{"compound": "BiFeO4", "space_group": "I41/a", "method": "r2SCAN+U", "remark": "has imaginary modes; without LO-TO splitting", "highest phonon wavenumber at q = 0 (without LO–TO splitting) [cm^-1]": 664}
{"compound": "FeAs4", "space_group": "C2/m", "system": "electrons in the conduction band", "method": "r2SCAN with spin–orbit coupling", "remark": "The undoped crystal's own electrons and holes change the coefficient by 10 μV/K or more up to 10¹⁸ per cm³ at 300 K, up to 10¹⁹ at 600 K and up to 10²⁰ at 900 K, and the second set's often at heavier doping and lower temperature too. Those values, of which some even have their sign reversed, hang on the gap, and on giving electrons and holes the same relaxation time. r2SCAN usually makes a gap too narrow. HSE06 gives these bands a gap of 0.66 eV", "maximum S²σ/τ at 300 K [×10¹⁰ W/(m K² s)]": 26, "maximum S²σ/τ at 600 K [×10¹⁰ W/(m K² s)]": 75, "maximum S²σ/τ at 900 K [×10¹⁰ W/(m K² s)]": 120}
{"compound": "ZnTa2O6", "space_group": "Imm2", "system": "electrons", "method": "HSE06 with spin–orbit coupling", "thermoelectric power at 600 K and a carrier density of 1e+18 cm⁻³ [μV K⁻¹]": -695, "thermoelectric power at 600 K and a carrier density of 1e+19 cm⁻³ [μV K⁻¹]": -498, "thermoelectric power at 600 K and a carrier density of 1e+20 cm⁻³ [μV K⁻¹]": -303, "thermoelectric power at 600 K and a carrier density of 1e+21 cm⁻³ [μV K⁻¹]": -118}
{"compound": "Ba2Cu2ZrSe5", "space_group": "C2/m", "system": "for T = 300 K", "method": "r2SCAN+rVV10", "cutoff frequency for 50% of the phonon heat transport in 100 nm grains [cm^-1]": 47, "cutoff frequency for 90% of the phonon heat transport in 100 nm grains [cm^-1]": 100}
{"compound": "Sr11Ir4O24", "space_group": "I41/a", "method": "r²SCAN", "vibrational Helmholtz free energy at 50 K [meV atom⁻¹]": 55, "vibrational Helmholtz free energy at 100 K [meV atom⁻¹]": 52, "vibrational Helmholtz free energy at 200 K [meV atom⁻¹]": 40, "vibrational Helmholtz free energy at 298 K [meV atom⁻¹]": 18, "vibrational Helmholtz free energy at 600 K [meV atom⁻¹]": -85, "vibrational Helmholtz free energy at 1000 K [meV atom⁻¹]": -279}
{"compound": "ZrP2Se6", "space_group": "R3", "method": "r2SCAN and r2SCAN+rVV10", "largest component of the Pockels tensor [pm/V]": 2.49, "maximum n³r [pm/V]": 60.7, "max. EO figure of merit n³r/ε_r (ε_r parallel to the field) [pm/V]": 4.90}
{"compound": "Ba3SrBiO6", "space_group": "R-3", "system": "for T = 300 K", "method": "r²SCAN", "cutoff frequency for 50% of the phonon heat transport in 100 nm grains [cm^-1]": 43, "cutoff frequency for 90% of the phonon heat transport in 100 nm grains [cm^-1]": 231}
{"compound": "ZnVSiO5", "space_group": "P-1", "method": "r2SCAN+U", "average second-order on-site IFC of Zn atoms [N/m]": 159, "average second-order on-site IFC of V atoms [N/m]": 383, "average second-order on-site IFC of Si atoms [N/m]": 689, "average second-order on-site IFC of O atoms [N/m]": 289}